Calculated properties

1. HfC [Fm-3m, no. 225], hydrogen trapped by the carbon vacancy, H in 6-fold Hf coordination: DFT (r2SCAN) (remark: rough, from a coarse k-mesh) trace of the relaxation volume tensor 0.8 Å3
2. fcc Rh, Zr–vacancy pair (Zr_Rh–V_Rh), in the lowest-energy configuration along its migration path: RPBE (remark: the same calculation in PBEsol missed its lab check) trace of the relaxation volume tensor 1.3 Å3
3. AlMo3 [Pm-3n, #223], Cl incorporated on the Al sublattice: DFT (r2SCAN) ΔV_rel, 216-site supercell 2.4 Å3, separation between the defect atom and its nearest Mo neighbour 2.44 Å, displacement of the Cl defect atom from its site center 0.44 Å
4. α-MoSi2, substitutional Be on the Mo site (Be_Mo): RPBE (remark: not checked against measurements) trace of the relaxation volume tensor -0.8 Å3, dE_f/dε for biaxial strain in the (001) plane, tension positive -28 meV/%, dE_f/dε (uniaxial stress ∥ [100], tensile ε > 0) -11 meV/%
5. NbSi2 [P6222], Co on Si's site: DFT (r2SCAN) ΔV_rel, 243-site supercell 0.9 Å3, separation between the defect atom and its nearest Si neighbour 2.50 Å, Bader net charge of the cobalt atom forming the defect -0.18 e, on-site magnetic moment of the Co point defect, component along the net moment of the supercell 1.61 Bohr magnetons
6. wurtzite GaN [P63mc], Co on Ga's site, in its lowest form at each charge: DFT (r2SCAN) (remark: not checked against measurements) V_rel (q = -1, EF = VBM) 1.4 Å3, relaxation volume ΔV_rel of the -1 charge state, Fermi energy at the conduction band edge -4.3 Å3, rate of change of the formation energy with equibiaxial tensile strain in (001), charge -1, Fermi level at the top of the valence band 3 meV/%, linear coefficient of E_f(ε) for uniaxial stress in the [100] direction, ε > 0 in tension, charge state -1, εF at the VBM 1 meV/%
7. 3C-SiC, substitutional Be on the Si site (Be_Si), lowest-energy configuration for each charge state: DD-r2SCAN (remark: the spin is unsure; not checked against measurements) relaxation volume in charge state 0 0.3 Å3, minimum dE_f/dε over defect orientations for biaxial tensile strain in the (001) plane, charge state 0 -35 meV/%, maximum dE_f/dε over defect orientations for biaxial tensile strain in the (001) plane, charge state 0 9 meV/%, minimum ∂E_form/∂ε over orientations, uniaxial tension along [110] with lateral relaxation, charge state 0 -33 meV/%, rate of change of the formation energy with uniaxial-stress tensile strain along [110], q = 0, highest value over orientations 5 meV/%
8. beta-Si3N4 [P63/m], O on N's site next to a vacancy of N, in the lowest form on its migration path: DFT-PBEsol (remark: a rival form or path lies close; the pair may not be bound; not checked against measurements) V_rel (q = +2, EF = VBM) -2.3 Å3, relaxation volume ΔV_rel of the +2 charge state, Fermi energy at the conduction band edge 2.0 Å3
9. HfO2 [Pca21], interstitial Br, in the lowest form on its migration path: hybrid DFT (HSE06) (remark: a rival form or path lies close; not checked against measurements) V_rel (q = +1, EF = VBM) 19.7 Å3, relaxation volume ΔV_rel of the +1 charge state, Fermi energy at the conduction band edge 21.1 Å3
10. RhSi [Pnma, no. 62], P interstitial (P_i): DFT (r2SCAN) (remark: a host atom left its site as it relaxed; may depend on the cell's size) ΔV_rel, 192-site supercell 14.9 Å3, separation between the defect atom and its nearest Rh neighbour 2.32 Å, Bader net charge of the phosphorus atom forming the defect -0.13 e
11. corundum (Al2O3), F–N defect pair (F_O–N_O), lowest-energy configuration for each charge state: hybrid DFT (HSE06) (remark: the pair may not be bound; not checked against measurements) V_rel (q = +2, EF = VBM) 6.2 Å3, relaxation volume ΔV_rel of the +2 charge state, Fermi energy at the conduction band edge 22.7 Å3, rate of change of the formation energy with equibiaxial tensile strain in (001), charge +2, Fermi level at the top of the valence band -35 meV/%, dE_f/dε for uniaxial stress ∥ [100] (ε > 0 in tension, q = +2, EF = E_VBM, min. over orientations) -22 meV/%, max. dE_f/dε over orientations (uniaxial stress ∥ [100], tensile ε > 0, q = +2, EF = E_VBM) 5 meV/%
12. monoclinic Ga2O3, O vacancy (V_O), lowest-energy configuration for each charge state: hybrid DFT (HSE06) (remark: not checked against measurements) V_rel (q = +2, EF = VBM) 5.3 Å3, relaxation volume ΔV_rel of the +2 charge state, Fermi energy at the conduction band edge 20.1 Å3, rate of change of the formation energy with equibiaxial tensile strain in (001), charge +2, Fermi level at the top of the valence band -42 meV/%, linear coefficient of E_f(ε) for uniaxial stress in the [100] direction, ε > 0 in tension, charge state +2, εF at the VBM 9 meV/%
13. quartz (SiO2) [P3221, no. 154], substitutional vanadium on the Si site, lowest-energy configuration for each charge state: hybrid DFT (HSE06) (remark: not checked against measurements) V_rel (q = -1, EF = VBM) 16.6 Å3, relaxation volume ΔV_rel of the -1 charge state, Fermi energy at the conduction band edge -0.2 Å3
14. Ni2Al3 [P-3m1, no. 164], interstitial H (H_i) diffusion, at the energy maximum along the (001) in-plane migration path, 3 Ni and 2 Al around H: DFT (r2SCAN) (remark: rough, from a coarse k-mesh) trace of the relaxation volume tensor 3.5 Å3
15. Ta [Im-3m], Ir on Ta's site: RPBE (remark: the same calculation in PBEsol missed its lab check) trace of the relaxation volume tensor -5.6 Å3, dE_f/dε for biaxial strain in the (110) plane, tension positive 65 meV/%, dE_f/dε (uniaxial stress ∥ [100], tensile ε > 0) 16 meV/%
16. B1 ZrN, substitutional Ga on the Zr site (Ga_Zr): DFT (r2SCAN) (remark: not checked against measurements) trace of the relaxation volume tensor -3.1 Å3, dE_f/dε for biaxial strain in the (001) plane, tension positive 80 meV/%, dE_f/dε (uniaxial stress ∥ [100], tensile ε > 0) 33 meV/%
17. cubic Y2O3 [Ia-3], F on O's site next to F on O's site, in its lowest form at each charge: DFT (r2SCAN) (remark: the pair may not be bound; not checked against measurements) V_rel (q = +2, EF = VBM) 2.8 Å3, relaxation volume ΔV_rel of the +2 charge state, Fermi energy at the conduction band edge 11.5 Å3, min. slope of formation energy vs. (001) biaxial tensile strain across orientational variants of the defect, q = +2, EF = VBM -35 meV/%, (dE_f/dε_∥)_max over orientations, (001) biaxial strain, tension positive, q = +2, EF = E_VBM -18 meV/%, dE_f/dε for uniaxial stress ∥ [110] (ε > 0 in tension, q = +2, EF = E_VBM, min. over orientations) -18 meV/%, max. dE_f/dε over orientations (uniaxial stress ∥ [110], tensile ε > 0, q = +2, EF = E_VBM) -1 meV/%
18. Si-I, Ga–Cu defect pair (Ga_Si–Cu_i), lowest-energy configuration for each charge state: hybrid DFT (HSE06) relaxation volume in charge state 0 8.8 Å3, strain derivative of the formation energy in charge state 0 under tensile biaxial strain in the (001) plane -68 meV/%, minimum ∂E_form/∂ε over orientations, uniaxial tension along [110] with lateral relaxation, charge state 0 -36 meV/%, rate of change of the formation energy with uniaxial-stress tensile strain along [110], q = 0, highest value over orientations -28 meV/%
19. rock-salt TiC [Fm-3m], Rh on Ti's site: DFT-PBEsol (remark: not checked against measurements) trace of the relaxation volume tensor -0.5 Å3, dE_f/dε for biaxial strain in the (001) plane, tension positive 13 meV/%, dE_f/dε (uniaxial stress ∥ [100], tensile ε > 0) 5 meV/%
20. RhAl [Pm-3m, no. 221], O interstitial (O_i): DFT (r2SCAN) ΔV_rel, 216-site supercell 12.8 Å3, separation between the defect atom and its nearest Al neighbour 1.72 Å, Bader net charge of the oxygen atom forming the defect -1.58 e
21. diamond-cubic Ge [Fd-3m], C on Ge's site next to interstitial H, in its lowest form at each charge: DFT (r2SCAN) relaxation volume in charge state 0 -10.1 Å3, strain derivative of the formation energy in charge state 0 under tensile biaxial strain in the (001) plane 59 meV/%, minimum ∂E_form/∂ε over orientations, uniaxial tension along [110] with lateral relaxation, charge state 0 -22 meV/%, rate of change of the formation energy with uniaxial-stress tensile strain along [110], q = 0, highest value over orientations 79 meV/%
22. Ta2Si [I4/mcm, no. 140], C interstitial (C_i): DFT (r2SCAN) ΔV_rel, 192-site supercell 9.2 Å3, separation between the defect atom and its nearest Ta neighbour 2.00 Å, Bader net charge of the carbon atom forming the defect -1.60 e
23. fcc Ni, substitutional W dopant (W_Ni): RPBE (remark: this method missed its lab check) trace of the relaxation volume tensor 4.4 Å3, dE_f/dε for biaxial strain in the (111) plane, tension positive -70 meV/%, dE_f/dε (uniaxial stress ∥ [100], tensile ε > 0) -14 meV/%
24. baddeleyite (ZrO2), F–F defect pair (F_O–F_i), lowest-energy configuration for each charge state: DD-r2SCAN (remark: not checked against measurements) relaxation volume in charge state 0 0.0 Å3, strain derivative of the formation energy in charge state 0 under tensile biaxial strain in the (001) plane 42 meV/%, ∂E_form/∂ε for [100] uniaxial loading with free lateral relaxation, tensile strain positive, charge 0 46 meV/%